Simulation summary

A neutral Se-site vacancy (next to 3 Hf) in HfS2Se2Ta (space group P3m1) (24-atom cell, chemical potentials of the pure elements) was studied in mBEEF (remark: doubtful: it includes the strain energy of another functional's geometry), where its formation energy equals 3.31 eV.
Within LDA, neutral antisite Ge on the Pt sublattice (site 3 of 3) in Ca2Ge3NiPt4 (space group P-4m2) (30-atom cell, chemical potentials of the pure elements) (remark: doubtful: it includes the strain energy of another functional's geometry) is found to have a formation energy of 0.74 eV.
Within r²SCAN, a neutral O-site vacancy (site 1 of 2) in ClCuH3O3Zn (space group P21/m) (36-atom cell, chemical potentials of the pure elements) is found to have a formation energy of 3.12 eV.
A neutral Si interstitial in SnSi4 (space group Cm) (30-atom cell, Sn-rich) was studied in r2SCAN+rVV10, where its formation energy equals 3.18 eV.
Within GGA-PBEsol, neutral antisite Cu on the Co sublattice in Ag3Co2CuSn2 (space group R-3m) (32-atom cell, chemical potentials of the pure elements) is found to have a formation energy of -0.29 eV.
Within GGA-PBEsol, a neutral Li interstitial in Sr2ScSbO6 (space group C2/m) (30-atom cell, from the pure elements) is found to have a formation energy of 2.02 eV.
Within MACE-MPA-0 (machine-learned potential), a neutral Fe-site vacancy in FeHf2Ir (space group P4/mmm) (32-atom cell, chemical potentials of the pure elements) is found to have a formation energy of 1.01 eV.
A neutral Sb-site vacancy in Ba5P2Sb (space group Fmmm) (32-atom cell, chemical potentials of the pure elements) was studied in r²SCAN, where its formation energy equals 3.89 eV.
Neutral antisite Al on the As sublattice in AlAsInP (space group P-4m2) (32-atom cell, chemical potentials of the pure elements) was studied in HSE (remark: doubtful: it includes the strain energy of another functional's geometry), where its formation energy equals 3.39 eV.
Neutral antisite Cu on the Ni sublattice in CuNi2Ti (space group P4/mmm) (32-atom cell, chemical potentials of the pure elements) was studied in GGA-PBEsol, where its formation energy equals 0.63 eV.
A neutral Sn-on-Au antisite (site 5 of 5) in Au5GaSn4 (space group P1) (30-atom cell, from the pure elements) was studied in GGA-PBEsol, where its formation energy equals 0.61 eV.
Within GGA-PBEsol, a neutral B-site vacancy in BF5Li2 (space group I41/amd) (32-atom cell, chemical potentials of the pure elements) (remark: doubtful: the cell, or its vacuum, may be too small for this result) is found to have a formation energy of 13.64 eV.